Simulation summary

[r2SCAN+rVV10] LaH2 (110) [Fm-3m]/MgO (100) [Fm-3m] stack, fit 2: shortest interatomic distance across the interface = 2.16 Å, interfacial dipole = 0.0529 eV
[r2SCAN+rVV10] BeO (11-20) [P6_3mc]/As2O5 (110) [P2_12_12_1] stack: shortest interatomic distance across the interface = 1.56 Å